Simulation summary

## triclinic CaMgP2Te3Se3 (space group P1)
rev-vdW-DF2 results
remark: doubtful
reciprocal of the direction-averaged inverse hole effective mass: 0.750 m_0